Simulation summary

bare W(110) surface, one impact of a neutral 5 eV Cl atom, normal incidence, impact parameter 0.87 Å to a topmost W and 0.84 Å to a second W 2.1 Å below the top, T = 0 K
functional: r2SCAN molecular dynamics
remark: not checked against measurements; a longer run might end differently; one trajectory, not a mean
z$_{top}$ − z_Cl for the Cl that stays, relaxed, with z$_{top}$ the host's highest atom: -1.9 angstrom
number of slab bonds broken and not re-formed between the remaining atoms after relaxation: 0.00